Calculated properties

With r2SCAN+rVV10, we obtain for the band of the bend of OH bonded to Si (mixed with the rock of CH3 bonded to Si; 2 modes per cell) on α-cristobalite SiO2(101) with 2.4 OSiMe3 and 2.4 OH per nm² (1.6 nm² cell) (remark: one of several forms of this termination; less sure, as it couples to atoms that were held) a relative weight of the specified vibration in the band of 42 %.